DFT results

Within r2SCAN+rVV10, CsHf$_{10}$Te$_4$ (No. 123) is found to have a heat of formation of -0.53 eV atom⁻¹.

Li4Cu2SbAsS8 (P-4) was studied in an optimally tuned hybrid (PBE-based), where its optimally tuned short-range exact-exchange fraction equals 24.4 % and its spread of the Wannier function used for tuning equals 0.82 Å².

Tm$_8$Ni$_3$Pt$_{21}$ (No. 225) was studied in r2SCAN, where its G equals 83 GPa and its modulus of elasticity equals 217 GPa.

Within r2SCAN, KLiTa$_4$Te$_3$ (No. 63) is found to have a net magnetic moment μ of 0.00 μ_B/atom.